Simulation summary

[r²SCAN] LiCrSnS4 (Imma): absolute value of the spin moment μS at the Cr site (SOC included) = 2.75 μB
[r²SCAN] Pt2FeAl (P4/mmm): absolute value of the spin moment μS at the Pt site (SOC included) = 0.21 μB, absolute value of the spin moment μS at the Fe site (SOC included) = 3.31 μB